the reaction AlHF2* → AlHF* + F* on Ru(0001)
functional: harmonic transition-state theory on RPBE//rev-vdW-DF2
base-10 logarithm of the forward reaction rate constant in s⁻¹ at 200 °C: 2.1
base-10 logarithm of the forward reaction rate constant in s⁻¹ at 300 °C: 4.1
base-10 logarithm of the forward reaction rate constant in s⁻¹ at 400 °C: 5.4
log10 kb (s⁻¹ per site, unit coverages) at 300 °C: 11.4
log₁₀ of the surface reaction probability per collision from the gas phase at 300 °C: 0.0

Mo(CH2CHCHCH2)(ads) → Mo(CH2CHCHCH)(ads) + H(ads) on the Mo(110) surface
functional: harmonic transition-state theory on optB88-vdW//rev-vdW-DF2
remark: the same calculation in rev-vdW-DF2 missed its lab check on barriers
base-10 logarithm of the forward reaction rate constant in s⁻¹ at 200 °C: 6.8
base-10 logarithm of the forward reaction rate constant in s⁻¹ at 300 °C: 8.0
base-10 logarithm of the forward reaction rate constant in s⁻¹ at 400 °C: 8.8
log10 kb (s⁻¹ per site, unit coverages) at 300 °C: 4.0